Simulation summary

the reaction Mo(CH2CHCH2)Cp(CO)2* → Mo(cyclo[CCHCHCHCH])(CH2CHCH2)(CO)2* + H* on Mo(110) by rev-vdW-DF2 (remark: it probably has a faster way to split) -> C–H distance in the transition state, breaking bond 1.45 angstrom, ν<sub>imag</sub> of the transition state (magnitude, slab frozen) 919 cm-1, net QTAIM charge on the adsorbate in the transition state -3.06 e, zero-point energy correction to the forward activation energy -0.19 eV
amorphous Al<sub>2</sub>O<sub>3</sub> with 7.2×10¹⁴ OH/cm², MoOF4 adsorbed on a full inhibitor layer of (dimethylamino)trimethylsilane (bound by SiMe3(NMe2) + H* → SiC3H9* + C2H7N; 2.7 per nm²), 1.11 nm² cell by optB88-vdW//r2SCAN+rVV10 (remark: not checked against measurements; one patch of a glass that a learned potential made; the slab has a lower form) -> molecular adsorption energy, E(surface + molecule) − E(surface) − E(molecule) -0.73 eV
GaN, layered hexagonal, buckling suppressed by constraint, Yb dopant on 25% of cation sites, stress-free, one quasi-random Ga36Yb12N48 cell by HSE06 on r2SCAN+rVV10 geometries (remark: this method missed its lab check; 4f levels left out) -> calculated electronic band gap (counting any defect levels) 2.29 eV
an extra Ag atom in amorphous MoN, relaxed from the largest voids, mean over sites by RPBE on r2SCAN geometries (remark: the same calculation in r2SCAN missed its lab check; a learned potential made the glass; other atoms move most in some hops; single hops understate the barrier to diffusion) -> lowest single-hop migration barrier 0.92 eV, saddle-point solution energy of the lowest-barrier hop vs. bulk Ag 3.24 eV